Calculated properties

aqueous complexation reaction [Mg(H2O)6]2+ + NH2OH = [Mg(NH2OH)(H2O)5]2+ + H2O, ligand, in any protonation state: hydroxylamine by ωB97M-V/C-PCM//B3LYP-D4 with no outer waters (remark: the same calculation in ωB97M-V/SMD missed its lab check) => decadic logarithm of the complexation constant at 25 °C -1.1
gaseous C7H8N (SMILES C[N]c1ccccc1) by ωB97M-V//ωB97X-D3(BJ) (remark: not checked against measurements) => adiabatic electron affinity (AEA) 1.52 eV
added chlorine atom in amorphous Ta36Si14N50, in one cell, at the highest saddle of the easiest endless path, with nearby atoms Ta 2.25, N 2.30, Ta 2.31, Ta 2.45, N 2.53, Ta 2.79 Å away, without zero-point energy by PBEsol on rescaled r2SCAN geometries (remark: not checked against measurements; a most stable site has a host atom moved to another place, and a lower one may have been missed; for H in metallic glasses such barriers are mostly above the measured ones; a learned potential made the glass) => diffusion activation energy ED 4.60 eV
interstitial O2 in a-InGaZnO with In:Ga:Zn = 1:4:1, charge -2, as a peroxide ion, with O bonded to Ga at 1.99 Å, Zn at 2.13 Å, and O bonded to Ga at 2.04 Å, Zn at 2.19 Å, In at 2.35 Å by DFT-r2SCAN (remark: a learned potential made the glass) => O–O bond length 1.487 Å, highest harmonic frequency from a partial Hessian of the defect atoms only 840 cm-1, average Bader charge of those O atoms -0.70 e
amorphous Si3N4 with 4.3 NH2 and 4.3 NH per nm², reaction N-H* + AlHMe2 → N-AlHMe* + CH4 (AlHMe2 = hydridodimethylaluminium), 1.16 nm² cell by r2SCAN+rVV10 (remark: one patch of a glass that a learned potential made; the slab has a lower form) => dTS(H–C) of the bond formed in the reaction 1.40 Å, dTS(Al–N) of the bond formed in the reaction 1.85 Å, dTS(N–H) of the bond cleaved in the reaction 1.34 Å, dTS(Al–C) of the bond cleaved in the reaction 2.17 Å, lower limit of the transition-state imaginary frequency 1128 cm-1
the gas-phase dissociative electron attachment e⁻ + GeH2Cl → GeHCl + H⁻ by PBE0-D3(BJ)//ωB97X-D3(BJ) (remark: not checked against measurements) => thermochemical onset at 0 K 1.33 eV
bare CoSi2(111), ending in a Si-Co-Si trilayer, surface Co atom (bonded to 7 Si, and to Cl of the adsorbate; 0.5 Å below the adsorbate-free surface's top heavy atom) beside reacted HfCl4 (split into Cl3Hf (on Co and Si) and Cl (on Co and Si)), coverage 0.91 per nm² by RPBE ΔSCF on r2SCAN+rVV10 geometries (remark: its lab check passed, but had no case like this; other products may be lower) => ΔBE(Co 2p3/2) vs. the substrate peak -0.28 eV
[Ti(OH)2(H2O)4]+ in water, octahedral, doublet by B3LYP-D4/C-PCM with 12 explicit outer waters => average titanium–hydroxide bond distance 1.951 Å, d_avg(Ti–OH₂) 2.177 Å, mean number of hydrogen bonds accepted from the solute by outer-shell water molecules 9.3, mean H-bond count with outer waters (solute as acceptor) 4.3
IGZO (InGaZnO4) [P2/m, monoclinic], W substitutional on Ga, with its cations ordered, net spin 0 μB at charge +3 and 1 μB at charge +2 by DFT-r2SCAN => mass-weighted lattice relaxation ΔQ between the +3 and +2 charge states 2.35 amu^½ Å, maximum ionic displacement between the +3 and +2 charge states 0.09 Å
tantalum nitride (TaN) [P-62m, hexagonal], r2SCAN structure by r2SCAN + SOC => ballistic conductance per unit area across the (0001) plane 0.177 ×10¹⁵ S/m², ballistic conductance per unit area across the (10-10) plane 0.196 ×10¹⁵ S/m², ballistic conductance per unit area across the (11-20) plane 0.205 ×10¹⁵ S/m², ballistic conductance per unit area across the (10-11) plane 0.202 ×10¹⁵ S/m²
gaseous AlMe2(nBu)⁺, doublet, cation of: butyldimethylaluminium by ωB97X-D3(BJ) => shortest Al–C bond length (central atom to ligand) 1.924 Å, longest centre–ligand distance r_max(Al–C) 2.258 Å, narrowest C–Al–C angle 107 °, ∠(C–Al–C)_max 140 °
rhodium aluminide (RhAl) [Pm-3m, cubic], Cl randomly substituted for Rh, 2.8 per 100 lattice sites, or 6% of the Rh sites, atoms at rest, averaged over directions by LDA + Kubo-Greenwood on PBEsol geometries (remark: not checked against measurements; many defects may have changed form on relaxing) => residual electrical resistivity 143 uOhm cm, concentration-normalised residual resistivity of the defects 51 μΩ cm per % of sites
gas-phase dissociation MoCpF2⁻ → MoF2 + Cp⁻ by ωB97M-V//ωB97X-D3(BJ) (remark: not checked against measurements) => dissociation energy at 0 K 3.12 eV
an N dangling bond (backed by three Ga) near the interface of Si3N4 on the polar faces of GaN, 0.9 Å into the GaN from interface 2, the N face, (000-1), of GaN against Si3N4, total charge 0, reaction: N-H + H′2 → N-H′ + HH′ by HISS (remark: one path at one site in one model; more than one step, with one saddle converged; not checked against measurements) => energy barrier from the initial state to the transition state 2.31 eV, reverse barrier 1.64 eV
amorphous phase of In-Ga-Zn-O with 4:2:3 cation stoichiometry, O atom (of those within 4 Å) whose 1s level changes most at an O vacancy holding one H (charge +1) by r2SCAN ΔSCF (remark: not checked against measurements; a learned potential made the glass; some sites include a lasting rearrangement of the glass) => 1σ spread of the O 1s core-level binding-energy shift over 18 sites 0.36 eV
gaseous WO2Cl⁻, singlet, anion of: chlorodioxotungsten by PBE0-D3(BJ)//ωB97X-D3(BJ) => ΔE_elec(triplet − singlet) 0.37 eV